Simulation summary

Within r²SCAN, Sc3NiPd2 intermetallic (space group P4/mmm, No. 123) is found to have a C11 of 173 GPa, a C12 of 88.7 GPa, a C13 of 95.0 GPa, a C33 of 171 GPa, a C44 of 45.5 GPa and a C66 of 47.0 GPa.